DFT results

Q: What does r²SCAN give for HoPd2Sn (Fm-3m) (remark: 4f moments left out)?
A: The net moment is 0.0 μB/atom.

Q: What does r2SCAN+D4 give for (C$_{4}$H$_{5}$O$_{2}$N$_{3}$)(NH$_{3}$) (#1)?
A: The net moment is 0.0 μB/atom.